Simulation summary

a-InZnO (In:Zn = 5:1), O atom (bonded to 4 In; 2.99 Å from the defect) at an O vacancy (charge 0; the missing O was bonded to 3 In and 1 Zn; nearest metals In at 1.8 Å, Zn at 2.4 Å, In at 2.6 Å, In at 2.7 Å and In at 3.0 Å) | LAK on r2SCAN geometries (remark: such values missed their lab check; a learned potential made the glass; it may ionize in a larger cell) | quadrupole coupling C_Q of ¹⁷O -3.20 MHz
amorphous In-Ga-Zn-O (In:Ga:Zn = 4:1:1), O atom (bonded to 3 In and 1 Zn; 3.93 Å from the defect) at interstitial H (charge +1; as a hydroxyl; nearest metals In at 2.4 Å, In at 2.6 Å, In at 2.7 Å, Zn at 2.7 Å and In at 3.1 Å) | r²SCAN (remark: such values missed their lab check; a learned potential made the glass) | quadrupole coupling C_Q of ¹⁷O 2.54 MHz | field-gradient asymmetry η 0.37
low-density a-InGaZnO₄ (ρ = 5.53 g/cm³), O atom (bonded to 1 In, 2 Ga and 1 Zn; 3.96 Å from the defect) at interstitial H (charge -1; as a hydroxyl; nearest metals In at 2.5 Å, Ga at 2.6 Å, In at 2.8 Å, In at 2.8 Å and Zn at 2.9 Å) | LAK on r2SCAN geometries (remark: such values missed their lab check; a learned potential made the glass; it may ionize in a larger cell; metals trap two of the electrons, and in HSE06 such forms are almost never as stable as charge +1) | quadrupole coupling C_Q of ¹⁷O 1.47 MHz
amorphous In-Ga-Zn-O (In:Ga:Zn = 10:1:1), O atom (bonded to 3 In; 3.35 Å from the defect) at interstitial H (charge -1; as H on metal; nearest metals In at 1.7 Å, In at 2.2 Å, Zn at 2.3 Å, Zn at 3.4 Å and In at 3.5 Å) | r²SCAN (remark: such values missed their lab check; a learned potential made the glass; usually not the lowest form at this charge; includes a lasting rearrangement of the glass) | quadrupole coupling C_Q of ¹⁷O 6.11 MHz | field-gradient asymmetry η 0.30
amorphous In-Zn oxide (In:Zn = 1:3), O atom (bonded to 1 In and 3 Zn; 3.99 Å from the defect) at interstitial H (charge -1; as H on metal; nearest metals Zn at 1.7 Å, Zn at 1.7 Å, In at 2.6 Å, Zn at 2.8 Å and Zn at 3.0 Å) | r²SCAN (remark: such values missed their lab check; a learned potential made the glass; usually not the lowest form at this charge; includes a lasting rearrangement of the glass) | quadrupole coupling C_Q of ¹⁷O -1.27 MHz | field-gradient asymmetry η 0.83
amorphous In-Ga-Zn-O (In:Ga:Zn = 4:2:3), O atom (bonded to 1 In and 2 Ga; 3.28 Å from the defect) at an O vacancy (charge 0; the missing O was bonded to 2 In and 2 Ga; nearest metals Ga at 1.5 Å, Ga at 1.9 Å, In at 2.4 Å, In at 2.5 Å and Zn at 3.5 Å) | r²SCAN (remark: such values missed their lab check; a learned potential made the glass; it may ionize in a larger cell) | quadrupole coupling C_Q of ¹⁷O 5.64 MHz | field-gradient asymmetry η 0.01
amorphous In-Ga-Zn-O (In:Ga:Zn = 3:1:2), O atom (bonded to 3 In; 3.12 Å from the defect) at an O vacancy holding one H (charge +1; as H on metal; the missing O was bonded to 3 In and 1 Zn; nearest metals Zn at 2.0 Å, In at 2.2 Å, In at 2.5 Å, In at 2.5 Å and In at 3.6 Å) | r²SCAN (remark: such values missed their lab check; a learned potential made the glass) | quadrupole coupling C_Q of ¹⁷O 5.49 MHz | field-gradient asymmetry η 0.31
amorphous In-Ga-Zn-O (In:Ga:Zn = 5:1:6), O atom (bonded to 2 In and 2 Zn; 3.75 Å from the defect) at an O vacancy (charge +2; the missing O was bonded to 2 In and 2 Zn; nearest metals Zn at 1.9 Å, In at 2.2 Å, In at 2.3 Å, Zn at 2.6 Å and Ga at 3.2 Å) | LAK on r2SCAN geometries (remark: such values missed their lab check; a learned potential made the glass) | quadrupole coupling C_Q of ¹⁷O 2.17 MHz
amorphous In-Ga-Zn-O (In:Ga:Zn = 2:2:1), O atom (bonded to 1 In, 1 Ga and 1 Zn; 3.16 Å from the defect) at interstitial H (charge +1; as a hydroxyl; nearest metals Zn at 2.4 Å, Zn at 2.4 Å, In at 2.7 Å, In at 3.4 Å and Ga at 3.5 Å) | LAK on r2SCAN geometries (remark: such values missed their lab check; a learned potential made the glass) | quadrupole coupling C_Q of ¹⁷O 5.74 MHz
amorphous In-Ga-Zn-O (In:Ga:Zn = 2:1:1), O atom (bonded to 1 In and 2 Ga; 3.81 Å from the defect) at an O vacancy holding two H (charge +2; as one H on metal and a hydroxyl; the missing O was bonded to 2 Ga and 1 Zn; nearest metals Ga at 1.8 Å, Ga at 1.9 Å, Zn at 2.1 Å, Ga at 2.5 Å and Ga at 3.7 Å) | HSE06 on r2SCAN geometries (remark: such values missed their lab check; a learned potential made the glass) | quadrupole coupling C_Q of ¹⁷O 5.83 MHz
amorphous In-Ga-Zn oxide (In:Ga:Zn = 3:1:1), O atom (bonded to 2 In, 1 Ga and 1 Zn at 1.94 to 2.23 Å), defect-free, quenched sample 3 | HSE06 on r2SCAN geometries (remark: such values missed their lab check; a learned potential made the glass) | quadrupole coupling C_Q of ¹⁷O 1.74 MHz
amorphous In-Ga-Zn-O (In:Ga:Zn = 1:2:1), O atom (bonded to 2 In and 1 Zn; 3.26 Å from the defect) at an O vacancy (charge 0; the missing O was bonded to 3 Ga; nearest metals Ga at 1.6 Å, Ga at 1.6 Å, Ga at 2.4 Å, Ga at 3.2 Å and Zn at 3.4 Å) | r²SCAN (remark: such values missed their lab check; a learned potential made the glass) | quadrupole coupling C_Q of ¹⁷O 5.39 MHz | field-gradient asymmetry η 0.45
non-crystalline Ga₂O₃, O atom (bonded to 3 Ga; 2.40 Å from the defect) at an O vacancy (charge 0; the missing O was bonded to 4 Ga; nearest metals Ga at 1.4 Å, Ga at 2.0 Å, Ga at 2.1 Å, Ga at 2.2 Å and Ga at 3.4 Å) | r²SCAN (remark: such values missed their lab check; a learned potential made the glass) | quadrupole coupling C_Q of ¹⁷O 4.71 MHz | field-gradient asymmetry η 0.88
amorphous In-Ga-Zn-O (In:Ga:Zn = 1:1:4), O atom (bonded to 2 Ga and 2 Zn; 3.98 Å from the defect) at interstitial H (charge -1; as a hydroxyl; nearest metals Zn at 2.5 Å, In at 2.5 Å, Zn at 2.6 Å, Zn at 2.6 Å and In at 2.7 Å) | LAK on r2SCAN geometries (remark: such values missed their lab check; a learned potential made the glass; it may ionize in a larger cell; metals trap two of the electrons, and in HSE06 such forms are almost never as stable as charge +1; includes a lasting rearrangement of the glass) | quadrupole coupling C_Q of ¹⁷O -2.63 MHz
a-InZnO (In:Zn = 1:5), O atom (bonded to 4 Zn; 2.69 Å from the defect) at an O vacancy (charge 0; the missing O was bonded to 4 Zn; nearest metals Zn at 1.7 Å, Zn at 1.9 Å, Zn at 2.1 Å, Zn at 2.8 Å and Zn at 2.9 Å) | LAK on r2SCAN geometries (remark: such values missed their lab check; a learned potential made the glass; it may ionize in a larger cell) | quadrupole coupling C_Q of ¹⁷O -1.76 MHz
amorphous In-Ga-Zn-O (In:Ga:Zn = 1:1:2), O atom (bonded to 3 Ga; 3.35 Å from the defect) at an O vacancy holding one H (charge -1; as H on metal; the missing O was bonded to 1 In and 2 Zn; nearest metals Zn at 1.6 Å, Zn at 1.9 Å, In at 2.0 Å, Zn at 3.0 Å and Zn at 3.1 Å) | HSE06 on r2SCAN geometries (remark: such values missed their lab check; a learned potential made the glass; it may ionize in a larger cell; metals trap two of the electrons, and in HSE06 such forms are almost never as stable as charge +1) | quadrupole coupling C_Q of ¹⁷O 5.56 MHz